{"formula": "type-V clathrate Si", "sg": "P63/mmc", "xc": "DFT-r2SCAN", "shear modulus [GPa]": 49.9, "modulus of elasticity in tension [GPa]": 125, "Poisson ratio (ν)": 0.25, "theoretical density [g/cm³]": 2.00, "K [GPa]": 82.3, "universal anisotropy index A^U": 0.00, "experiment": "Si (Fd-3m): shear modulus 65.97 GPa (298 K), Young's modulus 169 GPa (along cantilever length); Si (diamond, Fd-3m): Poisson's ratio 0.22 (single crystal), bulk modulus 97.83 GPa (single crystal, from stiffness constants); Si (phase not stated): density 2.33 g/cm³ (p+ diffused layer)"}
{"formula": "orthorhombic NiSn", "sg": "Pbam", "xc": "DFT-r2SCAN", "shear modulus [GPa]": 60.4, "modulus of elasticity in tension [GPa]": 157, "Poisson ratio (ν)": 0.30, "theoretical density [g/cm³]": 9.01, "K [GPa]": 130, "universal anisotropy index A^U": 0.24}
{"formula": "CoSc2IrO8", "sg": "Cmmm", "xc": "r2SCAN+U", "shear modulus [GPa]": 72.9, "modulus of elasticity in tension [GPa]": 192, "Poisson ratio (ν)": 0.32, "theoretical density [g/cm³]": 5.74, "K [GPa]": 174, "universal anisotropy index A^U": 3.1}
{"formula": "tetragonal LaPt2CuGa", "sg": "I-4m2", "xc": "DFT-r2SCAN", "shear modulus [GPa]": 19.1, "modulus of elasticity in tension [GPa]": 54.5, "Poisson ratio (ν)": 0.43, "theoretical density [g/cm³]": 11.5, "K [GPa]": 124, "universal anisotropy index A^U": 1.0}
{"formula": "tetragonal SrZnBi2", "sg": "I4/mmm", "xc": "r2SCAN+rVV10", "shear modulus [GPa]": 22.8, "modulus of elasticity in tension [GPa]": 57.4, "Poisson ratio (ν)": 0.26, "theoretical density [g/cm³]": 8.10, "K [GPa]": 36.9, "universal anisotropy index A^U": 0.78}
{"formula": "BaYMg4", "sg": "F-43m", "xc": "DFT-r2SCAN", "shear modulus [GPa]": 20.6, "modulus of elasticity in tension [GPa]": 50.9, "Poisson ratio (ν)": 0.23, "theoretical density [g/cm³]": 3.04, "K [GPa]": 31.9, "universal anisotropy index A^U": 0.31}
{"formula": "rhombohedral Mg2FeAsO6", "sg": "R3", "xc": "r2SCAN+U", "shear modulus [GPa]": 101, "modulus of elasticity in tension [GPa]": 257, "Poisson ratio (ν)": 0.27, "theoretical density [g/cm³]": 4.67, "K [GPa]": 186, "universal anisotropy index A^U": 0.15}
{"formula": "monoclinic RbAgHfTe3", "sg": "P21/m", "xc": "r2SCAN+rVV10", "shear modulus [GPa]": 13.8, "modulus of elasticity in tension [GPa]": 35.5, "Poisson ratio (ν)": 0.29, "theoretical density [g/cm³]": 6.57, "K [GPa]": 25.4, "universal anisotropy index A^U": 3.5}
{"formula": "monoclinic RhIr2Te6", "sg": "C2/m", "xc": "DFT-r2SCAN", "shear modulus [GPa]": 49.5, "modulus of elasticity in tension [GPa]": 126, "Poisson ratio (ν)": 0.27, "theoretical density [g/cm³]": 9.53, "K [GPa]": 84.8, "universal anisotropy index A^U": 0.62}
{"formula": "Cu11Ga", "sg": "Cmmm", "xc": "DFT-r2SCAN", "shear modulus [GPa]": 52.7, "modulus of elasticity in tension [GPa]": 142, "Poisson ratio (ν)": 0.35, "theoretical density [g/cm³]": 9.11, "K [GPa]": 158, "universal anisotropy index A^U": 2.1}
{"formula": "rhombohedral Rh3InPbS2", "sg": "R-3m", "xc": "DFT-r2SCAN", "shear modulus [GPa]": 53.5, "modulus of elasticity in tension [GPa]": 137, "Poisson ratio (ν)": 0.28, "theoretical density [g/cm³]": 8.97, "K [GPa]": 104, "universal anisotropy index A^U": 0.11}
{"formula": "triclinic C38H30S2", "sg": "P-1", "xc": "r2SCAN+rVV10", "shear modulus [GPa]": 5.6, "modulus of elasticity in tension [GPa]": 14.5, "Poisson ratio (ν)": 0.30, "theoretical density [g/cm³]": 1.38, "K [GPa]": 11.2, "universal anisotropy index A^U": 2.7}
{"formula": "hexagonal Ti4N3S", "sg": "P63/mmc", "xc": "DFT-r2SCAN", "shear modulus [GPa]": 163, "modulus of elasticity in tension [GPa]": 398, "Poisson ratio (ν)": 0.22, "theoretical density [g/cm³]": 5.15, "K [GPa]": 241, "universal anisotropy index A^U": 0.06}
{"formula": "tetragonal CaAgSn2", "sg": "I4/mmm", "xc": "DFT-r2SCAN", "shear modulus [GPa]": 23.6, "modulus of elasticity in tension [GPa]": 61.7, "Poisson ratio (ν)": 0.31, "theoretical density [g/cm³]": 6.62, "K [GPa]": 53.2, "universal anisotropy index A^U": 0.85}
{"formula": "CrPd4", "sg": "I4/m", "xc": "DFT-r2SCAN", "shear modulus [GPa]": 60.2, "modulus of elasticity in tension [GPa]": 162, "Poisson ratio (ν)": 0.34, "theoretical density [g/cm³]": 10.8, "K [GPa]": 171, "universal anisotropy index A^U": 0.95}
{"formula": "Mg4NiAg3", "sg": "P4/mmm", "xc": "DFT-r2SCAN", "shear modulus [GPa]": 32.7, "modulus of elasticity in tension [GPa]": 85.7, "Poisson ratio (ν)": 0.31, "theoretical density [g/cm³]": 5.88, "K [GPa]": 75.9, "universal anisotropy index A^U": 3.0}
{"formula": "tetragonal SrCa2Sn9", "sg": "P4/mmm", "xc": "DFT-r2SCAN", "shear modulus [GPa]": 25.9, "modulus of elasticity in tension [GPa]": 65.7, "Poisson ratio (ν)": 0.27, "theoretical density [g/cm³]": 6.28, "K [GPa]": 47.9, "universal anisotropy index A^U": 0.10}
{"formula": "KOH·H2O", "sg": "P21/c", "xc": "DFT-r2SCAN", "shear modulus [GPa]": 12.2, "modulus of elasticity in tension [GPa]": 32.1, "Poisson ratio (ν)": 0.31, "theoretical density [g/cm³]": 2.00, "K [GPa]": 28.0, "universal anisotropy index A^U": 1.4}
{"formula": "orthorhombic Ca2Au2Ga", "sg": "Immm", "xc": "DFT-r2SCAN", "shear modulus [GPa]": 19.0, "modulus of elasticity in tension [GPa]": 51.7, "Poisson ratio (ν)": 0.36, "theoretical density [g/cm³]": 7.83, "K [GPa]": 61.5, "universal anisotropy index A^U": 3.1}
{"formula": "tetragonal BaLa5S8", "sg": "I-4", "xc": "DFT-r2SCAN", "shear modulus [GPa]": 30.8, "modulus of elasticity in tension [GPa]": 80.5, "Poisson ratio (ν)": 0.31, "theoretical density [g/cm³]": 5.20, "K [GPa]": 70.0, "universal anisotropy index A^U": 0.22}
{"formula": "rhombohedral PdTiS2", "sg": "R-3m", "xc": "DFT-r2SCAN", "shear modulus [GPa]": 29.8, "modulus of elasticity in tension [GPa]": 80.7, "Poisson ratio (ν)": 0.35, "theoretical density [g/cm³]": 4.95, "K [GPa]": 77.7, "universal anisotropy index A^U": 4.5}
{"formula": "monoclinic C4H10CaN2O10", "sg": "C2/c", "xc": "r2SCAN+rVV10", "shear modulus [GPa]": 12.2, "modulus of elasticity in tension [GPa]": 32.2, "Poisson ratio (ν)": 0.31, "theoretical density [g/cm³]": 1.95, "K [GPa]": 25.8, "universal anisotropy index A^U": 0.87}
{"formula": "tetragonal CaPt3As", "sg": "I4mm", "xc": "DFT-r2SCAN", "shear modulus [GPa]": 46.3, "modulus of elasticity in tension [GPa]": 126, "Poisson ratio (ν)": 0.36, "theoretical density [g/cm³]": 12.6, "K [GPa]": 145, "universal anisotropy index A^U": 0.26}
{"formula": "orthorhombic Mg6FeVO8", "sg": "Cmmm", "xc": "r2SCAN+U", "shear modulus [GPa]": 103, "modulus of elasticity in tension [GPa]": 258, "Poisson ratio (ν)": 0.25, "theoretical density [g/cm³]": 4.13, "K [GPa]": 171, "universal anisotropy index A^U": 0.68}
{"formula": "tetragonal Y2Mo3O12 (yttrium molybdate)", "sg": "P-421m", "xc": "DFT-r2SCAN", "shear modulus [GPa]": 33.2, "modulus of elasticity in tension [GPa]": 85.2, "Poisson ratio (ν)": 0.28, "theoretical density [g/cm³]": 3.81, "K [GPa]": 65.7, "universal anisotropy index A^U": 0.04, "experiment": "density 4.79 g/cm³ (tetragonal)"}
{"formula": "hexagonal GeSi", "sg": "P-6m2", "xc": "DFT-r2SCAN", "shear modulus [GPa]": 62.8, "modulus of elasticity in tension [GPa]": 151, "Poisson ratio (ν)": 0.20, "theoretical density [g/cm³]": 3.92, "K [GPa]": 84.3, "universal anisotropy index A^U": 0.23}
{"formula": "Cd2P2O7", "sg": "P-1", "xc": "DFT-r2SCAN", "shear modulus [GPa]": 34.9, "modulus of elasticity in tension [GPa]": 90.0, "Poisson ratio (ν)": 0.29, "theoretical density [g/cm³]": 4.93, "K [GPa]": 60.0, "universal anisotropy index A^U": 1.7, "experiment": "density 4.965 g/cm³ (288 K)"}
{"formula": "monoclinic Ba4SeS3", "sg": "P2/m", "xc": "r2SCAN+rVV10", "shear modulus [GPa]": 22.5, "modulus of elasticity in tension [GPa]": 57.5, "Poisson ratio (ν)": 0.28, "theoretical density [g/cm³]": 4.56, "K [GPa]": 42.8, "universal anisotropy index A^U": 0.49}
{"formula": "orthorhombic YbPtGe", "sg": "Pnma", "xc": "DFT-r2SCAN", "shear modulus [GPa]": 45.5, "modulus of elasticity in tension [GPa]": 121, "Poisson ratio (ν)": 0.32, "theoretical density [g/cm³]": 12.8, "K [GPa]": 111, "universal anisotropy index A^U": 0.29}
{"formula": "orthorhombic Sr3MgCu3", "sg": "Cmcm", "xc": "DFT-r2SCAN", "shear modulus [GPa]": 15.4, "modulus of elasticity in tension [GPa]": 39.7, "Poisson ratio (ν)": 0.29, "theoretical density [g/cm³]": 4.20, "K [GPa]": 31.6, "universal anisotropy index A^U": 0.47}
{"formula": "monoclinic GdP5", "sg": "P21/m", "xc": "DFT-r2SCAN", "shear modulus [GPa]": 43.1, "modulus of elasticity in tension [GPa]": 106, "Poisson ratio (ν)": 0.24, "theoretical density [g/cm³]": 4.17, "K [GPa]": 63.7, "universal anisotropy index A^U": 0.54}
{"formula": "cubic MoFe4Ru", "sg": "F-43m", "xc": "DFT-r2SCAN", "shear modulus [GPa]": 88.2, "modulus of elasticity in tension [GPa]": 230, "Poisson ratio (ν)": 0.30, "theoretical density [g/cm³]": 9.23, "K [GPa]": 196, "universal anisotropy index A^U": 0.25}